Calculated properties

BTmO3/GaN heterojunction by r²SCAN (remark: a learned potential made the glass) → insulator density 6.220 g/cm³, insulator's optical permittivity 3.060
Cu (111)/HfO2 (210) (polar orthorhombic hafnia structure) by r2SCAN+rVV10 → spacing 1.82 Å
crystalline Mo3TaN4–ZrO2 interface by r²SCAN (remark: a learned potential made the glass; this method failed its lab check) → effective work function 3.912 eV
Sr(111) on KCl(001) (rock salt structure) by r2SCAN+rVV10 with HSE06 band edges → electron barrier 1.05 eV